An O atom (bonded to 1 In, 1 Ga and 2 Zn; 2.68 Å from the defect) at an O vacancy holding one H (charge -1; as H on metal; the missing O was bonded to 1 In and 2 Zn; nearest metals Zn at 1.9 Å, In at 2.2 Å, Zn at 2.4 Å, Ga at 3.0 Å and Zn at 3.5 Å) in non-crystalline InGaZnO4 was studied in LAK on r2SCAN geometries (remark: such values missed their lab check; a learned potential made the glass; metals trap two of the electrons, and in HSE06 such forms are almost never as stable as charge +1), where its ¹⁷O QCC (C_Q) equals -2.84 MHz.